crystal; system; functional; mean Bader charge of Hf [e]; mean Bader charge of O [e]
antipolar orthorhombic Pbca HfO2; on a (001) polar-phase template at -3% epitaxial strain, each phase in its own minimum-energy orientation; r2SCAN+rVV10; 2.73; -1.36